According to a calculation of effective masses (r2SCAN on HSE06+D3's structure, without spin-orbit coupling), rhombohedral MoTe$_2$ (R3m, No. 160) has a lowest hole effective mass in any crystal direction of 1.02 m_e, a m$_h$* along the heaviest direction of 3.30 m_e, a separation ΔE between the top valence band and the next lower band at the hole band edge of 1.25 eV, a closest approach in energy of the next band to the lowest conduction band in the vicinity of the CBM of 0.92 eV and a closest approach in energy of the top valence band to the next lower band around the VBM of 1.17 eV.

According to a calculation of effective masses (r2SCAN on HSE06's structure, without spin-orbit coupling), orthorhombic ZnYCsTe$_3$ (Cmcm, No. 63) has a lowest hole effective mass in any crystal direction of 0.21 m_e, a m$_h$* along the heaviest direction of 3.97 m_e, a density of states effective mass of holes m$_{dh}$ of 0.89 m_e, a minimum direct VB1–VB2 splitting near the VBM of 0.11 eV and a closest approach in energy of the top valence band to the next lower band around the VBM of 0.05 eV.

According to a calculation of effective masses (r2SCAN on HSE06's structure, without spin-orbit coupling), Sr2GaGeN (P21/m) has a lowest hole effective mass in any crystal direction of 0.08 m_e, a m$_h$* along the heaviest direction of 2.66 m_e, a separation ΔE between the top valence band and the next lower band at the hole band edge of 0.66 eV, a closest approach in energy of the next band to the lowest conduction band in the vicinity of the CBM of 0.00 eV, a closest approach in energy of the top valence band to the next lower band around the VBM of 0.51 eV and an average effective mass of the heavier carrier (r2SCAN) of 0.56 m_e.

At the a calculation of effective masses (r2SCAN on HSE06's structure, without spin-orbit coupling) level, monoclinic CsSbO$_2$ (C2/c, No. 15) shows a lowest hole effective mass in any crystal direction of 1.193 m_e, a m$_h$* along the heaviest direction of 17.781 m_e and a separation ΔE between the top valence band and the next lower band at the hole band edge of 1.43 eV.

According to a calculation of effective masses (r2SCAN on HSE06's structure, without spin-orbit coupling), tetragonal SnTiPb$_2$O$_6$ (I4mm, No. 107) has a lowest hole effective mass in any crystal direction of 0.57 m_e, a m$_h$* along the heaviest direction of 1.57 m_e, a separation ΔE between the top valence band and the next lower band at the hole band edge of 0.33 eV, a closest approach in energy of the next band to the lowest conduction band in the vicinity of the CBM of 0.13 eV and a closest approach in energy of the top valence band to the next lower band around the VBM of 0.25 eV.

According to a calculation of effective masses (r2SCAN on HSE06's structure, without spin-orbit coupling), trigonal Pb$_2$K$_2$Ge$_2$O$_7$ (P$\bar{3}$, No. 147) has a lowest hole effective mass in any crystal direction of 1.77 m_e, a m$_h$* along the heaviest direction of 7.84 m_e, a separation ΔE between the top valence band and the next lower band at the hole band edge of 0.57 eV, a closest approach in energy of the next band to the lowest conduction band in the vicinity of the CBM of 1.61 eV and a closest approach in energy of the top valence band to the next lower band around the VBM of 0.32 eV.

At the a calculation of effective masses (r2SCAN on HSE06's structure, without spin-orbit coupling) level, Pb2InNbO6 (Amm2) shows a lowest hole effective mass in any crystal direction of 0.46 m_e, a m$_h$* along the heaviest direction of 1.32 m_e, a separation ΔE between the top valence band and the next lower band at the hole band edge of 1.01 eV, a closest approach in energy of the next band to the lowest conduction band in the vicinity of the CBM of 0.34 eV and a closest approach in energy of the top valence band to the next lower band around the VBM of 0.88 eV.

According to a calculation of effective masses (r2SCAN on HSE06's structure, without spin-orbit coupling), orthorhombic ordered Ga$_{0.5}$Al$_{0.5}$N (Pmm2, No. 25) has a lowest hole effective mass in any crystal direction of 0.32 m_e, a m$_h$* along the heaviest direction of 41.94 m_e, a separation ΔE between the top valence band and the next lower band at the hole band edge of 0.46 eV, a closest approach in energy of the next band to the lowest conduction band in the vicinity of the CBM of 0.43 eV and a closest approach in energy of the top valence band to the next lower band around the VBM of 0.17 eV.

At the a calculation of effective masses (r2SCAN on HSE06's structure, without spin-orbit coupling) level, orthorhombic SrBa$_2$AsN (Cmcm, No. 63) shows a lowest hole effective mass in any crystal direction of 0.19 m_e, a m$_h$* along the heaviest direction of 0.63 m_e, a separation ΔE between the top valence band and the next lower band at the hole band edge of 0.20 eV, a closest approach in energy of the next band to the lowest conduction band in the vicinity of the CBM of 0.10 eV, a closest approach in energy of the top valence band to the next lower band around the VBM of 0.14 eV and an average effective mass of the heavier carrier (r2SCAN) of 0.40 m_e.

According to a calculation of effective masses (r2SCAN on HSE06's structure, without spin-orbit coupling), Ra2LuTaO6 (Fm-3m) has a lowest hole effective mass in any crystal direction of 2.15 m_e, a m$_h$* along the heaviest direction of 2.15 m_e, a separation ΔE between the top valence band and the next lower band at the hole band edge of 0.01 eV, a closest approach in energy of the next band to the lowest conduction band in the vicinity of the CBM of 0.00 eV and a closest approach in energy of the top valence band to the next lower band around the VBM of 0.00 eV.

According to a calculation of effective masses (r2SCAN on HSE06's structure, without spin-orbit coupling), monoclinic RbSbO$_2$ (C2/c, No. 15) has a lowest hole effective mass in any crystal direction of 1.19 m_e, a m$_h$* along the heaviest direction of 16.52 m_e, a separation ΔE between the top valence band and the next lower band at the hole band edge of 1.35 eV, a closest approach in energy of the next band to the lowest conduction band in the vicinity of the CBM of 1.30 eV and a closest approach in energy of the top valence band to the next lower band around the VBM of 1.02 eV.

According to a calculation of effective masses (r2SCAN on HSE06+D3's structure, without spin-orbit coupling), orthorhombic TlHS (Cmc2$_1$, No. 36) has a lowest hole effective mass in any crystal direction of 0.24 m_e, a m$_h$* along the heaviest direction of 1.31 m_e, a separation ΔE between the top valence band and the next lower band at the hole band edge of 0.30 eV, a closest approach in energy of the next band to the lowest conduction band in the vicinity of the CBM of 0.00 eV and a closest approach in energy of the top valence band to the next lower band around the VBM of 0.06 eV.

According to a calculation of effective masses (r2SCAN on HSE06's structure, without spin-orbit coupling), orthorhombic Ga$_3$SbP$_2$ (Imm2, No. 44) has a lowest hole effective mass in any crystal direction of 0.10 m_e, a m$_h$* along the heaviest direction of 11.83 m_e, a separation ΔE between the top valence band and the next lower band at the hole band edge of 0.42 eV, a closest approach in energy of the next band to the lowest conduction band in the vicinity of the CBM of 0.01 eV, a closest approach in energy of the top valence band to the next lower band around the VBM of 0.34 eV and an average effective mass of the heavier carrier (r2SCAN) of 0.25 m_e.

At the r2SCAN+D4 level, WMo2Se4S2 (P3m1) shows a lowest hole effective mass in any crystal direction of 0.84 m_e, a separation ΔE between the top valence band and the next lower band at the hole band edge of 0.51 eV and an average in-plane hole effective mass of 0.84 m_e.

According to a calculation of effective masses (r2SCAN on HSE06's structure, without spin-orbit coupling), trigonal CdSbAsO$_6$ (P312, No. 149) has a lowest hole effective mass in any crystal direction of 2.65 m_e, a m$_h$* along the heaviest direction of 7.83 m_e, a separation ΔE between the top valence band and the next lower band at the hole band edge of 0.19 eV, a closest approach in energy of the next band to the lowest conduction band in the vicinity of the CBM of 3.66 eV and a closest approach in energy of the top valence band to the next lower band around the VBM of 0.01 eV.

At the a calculation of effective masses (r2SCAN on HSE06's structure, without spin-orbit coupling) level, CuBeGe2SiAs5 (P1) shows a lowest hole effective mass in any crystal direction of 0.12 m_e, a m$_h$* along the heaviest direction of 2.13 m_e, a separation ΔE between the top valence band and the next lower band at the hole band edge of 0.13 eV, a closest approach in energy of the next band to the lowest conduction band in the vicinity of the CBM of 0.38 eV, a closest approach in energy of the top valence band to the next lower band around the VBM of 0.05 eV and an average effective mass of the heavier carrier (r2SCAN) of 0.25 m_e.

According to a calculation of effective masses (r2SCAN on HSE06's structure, without spin-orbit coupling), LiBa2CuH6 (Fm-3m) has a lowest hole effective mass in any crystal direction of 0.33 m_e, a m$_h$* along the heaviest direction of 0.33 m_e, a separation ΔE between the top valence band and the next lower band at the hole band edge of 1.63 eV, a closest approach in energy of the next band to the lowest conduction band in the vicinity of the CBM of 2.68 eV, a closest approach in energy of the top valence band to the next lower band around the VBM of 1.46 eV and an average effective mass of the heavier carrier (r2SCAN) of 0.50 m_e.

According to a calculation of effective masses (r2SCAN on HSE06's structure, without spin-orbit coupling), Ag3PS4 (Pmn21) has a lowest hole effective mass in any crystal direction of 0.56 m_e, a m$_h$* along the heaviest direction of 1.86 m_e, a separation ΔE between the top valence band and the next lower band at the hole band edge of 0.32 eV, a closest approach in energy of the next band to the lowest conduction band in the vicinity of the CBM of 0.96 eV, a closest approach in energy of the top valence band to the next lower band around the VBM of 0.28 eV and an average effective mass of the heavier carrier (r2SCAN) of 0.97 m_e.

According to a calculation of effective masses (r2SCAN on HSE06's structure, without spin-orbit coupling), Mg3P2 (P-3m1) has a lowest hole effective mass in any crystal direction of 0.17 m_e, a m$_h$* along the heaviest direction of 1.56 m_e, a separation ΔE between the top valence band and the next lower band at the hole band edge of 0.55 eV, a closest approach in energy of the next band to the lowest conduction band in the vicinity of the CBM of 3.00 eV and a closest approach in energy of the top valence band to the next lower band around the VBM of 0.46 eV.

At the a calculation of effective masses (r2SCAN on HSE06's structure, without spin-orbit coupling) level, rhombohedral GaSr$_2$SbO$_6$ (R$\bar{3}$, No. 148) shows a lowest hole effective mass in any crystal direction of 1.76 m_e, a m$_h$* along the heaviest direction of 1.79 m_e, a separation ΔE between the top valence band and the next lower band at the hole band edge of 0.88 eV, a smallest r²SCAN direct gap between the first and second conduction bands near the band edge of 4.17 eV and a closest approach in energy of the top valence band to the next lower band around the VBM of 0.00 eV.

At the a calculation of effective masses (r2SCAN on HSE06's structure, without spin-orbit coupling) level, tetragonal AgLi$_5$As$_2$ (P$\bar{4}$m2, No. 115) shows a lowest hole effective mass in any crystal direction of 0.31 m_e, a m$_h$* along the heaviest direction of 0.38 m_e, a separation ΔE between the top valence band and the next lower band at the hole band edge of 0.00 eV, a closest approach in energy of the next band to the lowest conduction band in the vicinity of the CBM of 0.00 eV, a closest approach in energy of the top valence band to the next lower band around the VBM of 0.00 eV and an average effective mass of the heavier carrier (r2SCAN) of 0.33 m_e.

At the a calculation of effective masses (r2SCAN on HSE06+D3's structure, without spin-orbit coupling) level, orthorhombic ScSeBr (Cmcm, No. 63) shows a lowest hole effective mass in any crystal direction of 0.28 m_e, a m$_h$* along the heaviest direction of 28.87 m_e, a separation ΔE between the top valence band and the next lower band at the hole band edge of 0.55 eV, a closest approach in energy of the next band to the lowest conduction band in the vicinity of the CBM of 0.05 eV and a closest approach in energy of the top valence band to the next lower band around the VBM of 0.20 eV.

At the DFT (r2SCAN) level, monoclinic GaCuSi$_2$As$_4$ (Pc, No. 7) shows a lowest hole effective mass in any crystal direction of 0.45 m_e, a m$_h$* along the heaviest direction of 0.88 m_e, a density of states effective mass of holes m$_{dh}$ of 0.75 m_e, a separation ΔE between the top valence band and the next lower band at the hole band edge of 0.02 eV, a closest approach in energy of the top valence band to the next lower band around the VBM of 0.00 eV and an abs(E$_v$↑ − E$_v$↓) of 0.00 eV.

At the a calculation of effective masses (r2SCAN on HSE06's structure, without spin-orbit coupling) level, rhombohedral ZnSiO$_3$ (R$\bar{3}$c, No. 167) shows a lowest hole effective mass in any crystal direction of 1.94 m_e, a m$_h$* along the heaviest direction of 2.75 m_e, a separation ΔE between the top valence band and the next lower band at the hole band edge of 0.00 eV, a closest approach in energy of the next band to the lowest conduction band in the vicinity of the CBM of 1.46 eV and a closest approach in energy of the top valence band to the next lower band around the VBM of 0.00 eV.